(001) orthorhombic TiCoAl surface (Cmcm), 10.0 Å film by EAM (force field) => surface formation energy 1.39 J m⁻²
Y2Pt (Pnma), (001) surface, 8.7 Å film by PET-OMat-S (machine-learned potential) => surface formation energy 0.78 J m⁻²
(001) tetragonal PdTeI surface (P4₂/mmc), 8.4 Å film by SevenNet-0 (machine-learned potential) => surface formation energy 0.04 J m⁻²
(10-10) hexagonal Nb₂V₃Fe surface (P6₃/mmc), 8.6 Å film by HSE06 (remark: doubtful: it includes the strain energy of another functional's geometry) => surface formation energy 3.00 J m⁻²
(11-20) rhombohedral Ga₄BAs₄Sb surface (R3m), 3.9 Å film by PBEsol => surface formation energy 0.40 J m⁻²
(11-20) hexagonal CaCuAs surface (P-6m2), 4.1 Å film by r2SCAN => surface formation energy 1.04 J m⁻²
(100) tetragonal VRuAg₂ surface (P4/nmm), 8.8 Å film by HSE06 (remark: doubtful: it includes the strain energy of another functional's geometry) => surface formation energy 1.74 J m⁻²
(001) orthorhombic SrCuS₂ surface (Cmcm), 9.0 Å film by HSE06 (remark: doubtful: it includes the strain energy of another functional's geometry) => surface formation energy 0.47 J m⁻²
hexagonal KCrO₂ (potassium chromite) (P6₃/mmc), (11-20) face, 7.6 Å film by LDA (remark: not the ground state; doubtful: it includes the strain energy of another functional's geometry) => surface formation energy 1.31 J m⁻²
(100) tetragonal Cd₅S₂Se₃ surface (I-4m2), 4.2 Å film by SCAN+rVV10 (remark: doubtful: it includes the strain energy of another functional's geometry) => surface formation energy 0.41 J m⁻²
(010) orthorhombic V₃C surface (Pnma), 6.5 Å film by HISS (remark: doubtful: it includes the strain energy of another functional's geometry) => surface formation energy 2.75 J m⁻²
orthorhombic LiAlSe₂ (lithium aluminum diselenide) (Pna2₁), (010) face, 16.5 Å film by revTPSS (remark: doubtful: it includes the strain energy of another functional's geometry) => surface formation energy 0.45 J m⁻²